According to r2SCAN+rVV10, Na2HfTe3 [C2/m] has an electron DOS mass mde of 1.5 mₑ, a Nc at 300 K of 4.4e+19 cm⁻³, an energy distance from the lowest conduction band to the next of 0.08 eV, a valence-band hole effective mass of 0.47 mₑ, a valence band DOS mass of 0.68 mₑ and a 300 K effective density of valence-band states NV of 1.4e+19 cm⁻³.

According to r2SCAN, BaCa2WN4 [Pbca] has a ΔE(VB1–VB2) of 0.00 eV.

At the r2SCAN level, Ti₂Sr₂Sb₂OF₂ [I4/mmm] shows an electron occupation of the 2p subshell per oxygen atom of 4.9, a normalized first moment of the occupied O 2p projected density of states about EF of -6.12 eV, an electron occupation of the 2p subshell per fluorine atom of 5.8 and a normalized first moment of the occupied F 2p projected density of states about EF of -6.79 eV.

According to r2SCAN shifted to the HSE06 gap, CaNaB₅O₉ [P2₁/c] has a direct absorption onset at α = 1 μm⁻¹ of 7.68 eV, a calculated optical absorption onset relative to Eg of 0.41 eV, a direct absorption onset at α = 10 μm⁻¹ of 8.49 eV, a direct absorption coefficient at 589 nm of 0.00 per μm and a maximum theoretical PV efficiency for a 0.5-micrometer-thick absorber (direct absorption only) of 0.0 %.